Calculated properties

1. YAlSn (space group P-6m2), on the lattice of LaAlSn: r2SCAN calculated band gap 0.00 eV
2. ScAlB4 (space group P6/mmm), 1 + 1 superlattice: HSE06 calculated band gap 0.00 eV
3. zincblende gallium nitride: HSE06 calculated band gap 3.04 eV [experiment: band gap 3.23 eV (zincblende, direct, modulated photoreflectance)]
4. B2 RhAl (space group Pm-3m), +2% uniaxial strain along [110], other dimensions held: r2SCAN calculated band gap 0.00 eV
5. Mg₄VSbAs₆ (space group Cm): revM11 (remark: doubtful) calculated band gap 5.23 eV
6. NaCaAs (space group F4̄3m): r2SCANh calculated band gap 2.60 eV
7. B₄P₃N (space group Imm2), +2% (010) biaxial strain: GW (G₀W₀@HSE06) calculated band gap 1.17 eV
8. NiAs-type SnCu: GAM calculated band gap 0.00 eV